Simulation summary

CsSnF3 [Pnma], neutral Cs vacancy, 40-atom cell, from the pure elements; HSE06 hybrid DFT (remark: doubtful: it includes the strain energy of another functional's geometry); energy of formation: 4.68 eV
tI32-BaGe$_{3}$, neutral interstitial N (N$_{i}$), 32-atom cell, from the pure elements; HSE06 hybrid DFT (remark: doubtful: it includes the strain energy of another functional's geometry); energy of formation: 1.17 eV
tetragonal CoFe$_{3}$ [I4/mmm, no. 139], neutral Co vacancy (V$_{Co}$), 32-atom cell, Fe-rich; r²SCAN+rVV10; energy of formation: 2.45 eV
tetragonal CCl$_{6}$SeSr$_{6}$ [P4/mmm, no. 123], neutral C-on-Cl antisite (C$_{Cl}$) (site 1 of 3), 28-atom cell, from the pure elements; DFT (PBEsol); energy of formation: 7.86 eV
HfNbCN [P3m1], neutral Nb vacancy (next to 3 C and 3 N), 32-atom cell, from the pure elements; HSE06 hybrid DFT (remark: doubtful: it includes the strain energy of another functional's geometry); energy of formation: 4.76 eV
monoclinic S$_{3}$SeTaW [Pm, no. 6], neutral S vacancy (V$_{S}$) (site 2 of 6), 24-atom cell, from the pure elements; MACE-MPA-0 (machine-learned potential) (remark: doubtful: it includes the strain energy of another functional's geometry); energy of formation: 2.95 eV
tetragonal F$_{6}$Li$_{2}$Sn [P4$_{2}$/mnm, no. 136], neutral F vacancy (V$_{F}$) (site 1 of 2), 36-atom cell, from the pure elements; DFT (PBEsol); energy of formation: 4.58 eV
orthorhombic Mg$_{14}$NiSn [Amm2, no. 38], neutral Mg vacancy (V$_{Mg}$) (site 2 of 7), 32-atom cell, from the pure elements; TPSS (remark: doubtful: it includes the strain energy of another functional's geometry); energy of formation: 0.89 eV
trigonal AgCu$_{8}$In$_{3}$ [P3m1, no. 156], neutral Cu vacancy (V$_{Cu}$) (site 4 of 4), 36-atom cell, from the pure elements; PET-OMAD-S (machine-learned potential); energy of formation: 0.74 eV
tetragonal Ag$_{2}$BaMg$_{6}$ [P4/mmm, no. 123], neutral Ag vacancy (V$_{Ag}$), 36-atom cell, from the pure elements; r²SCAN+SOC (remark: doubtful: it includes the strain energy of another functional's geometry); energy of formation: 0.89 eV
cubic BHf$_{4}$N$_{3}$ [Pm$\bar{3}$m, no. 221], neutral N self-interstitial (N$_{i}$), 32-atom cell, from the pure elements; HSE06 hybrid DFT (remark: doubtful: it includes the strain energy of another functional's geometry); energy of formation: 1.97 eV
hexagonal AlCuY [P$\bar{6}$2m, no. 189], neutral Al vacancy (V$_{Al}$), 27-atom cell, from the pure elements; HSE06 hybrid DFT (remark: doubtful: it includes the strain energy of another functional's geometry); energy of formation: 2.18 eV
hexagonal CuSe$_{7}$SiY$_{3}$ [P6$_{3}$, no. 173], neutral Se self-interstitial (Se$_{i}$), 24-atom cell, from the pure elements; PET-OMat-S+D3(BJ) (machine-learned potential); energy of formation: 1.91 eV
MgSn4ZnO6, neutral Zn-on-Sn antisite (site 2 of 4) in a sheet, 36-atom cell, from the pure elements; r²SCAN+D3(BJ); energy of formation: 0.37 eV
monoclinic InLaSr$_{2}$Te$_{4}$ [P2/m, no. 10], neutral La-on-Sr antisite (La$_{Sr}$) (site 1 of 2), 32-atom cell, from the pure elements; HSE06 hybrid DFT (remark: doubtful: it includes the strain energy of another functional's geometry); energy of formation: 0.00 eV
orthorhombic CaMg$_{3}$O$_{4}$ [Pmmm, no. 47], neutral O vacancy (V$_{O}$) (site 2 of 3), 32-atom cell, from the pure elements; BEEF-vdW; energy of formation: 6.70 eV